First-principles data

Calculations on InGa4As5 in Imm2, orthorhombic with HSEsol (remark: doubtful: the result may owe much to the strain of another method's geometry) yield a theoretical smallest direct gap of 0.646 eV. When Ga0.8In0.2As (alloy, F-43m) is measured, the band gap is 1.13 eV (film, 300 K, direct; epitaxial single crystal on (100) GaAs, n = 1e17-1e18 cm-3, electroreflectance).
Calculations on V(S)^{×} (site 1 of 2) in tungsten sulfide selenide (WSeS) in P-3m1, trigonal (relative to the pure elements, supercell of 36 atoms) with PBE+D3(BJ) yield a formation energy of 3.68 eV.